r²SCAN run on Y2Ag2MgGa2 (P1), P1 atomic arrangement finished: calculated energy gap = 0.0 eV
PET-OMAD-S (machine-learned potential) run on Ag4SO5 (I4/m) finished: lowest Γ-point phonon frequency excluding acoustic modes (imaginary reported as negative) = -383.7 cm^-1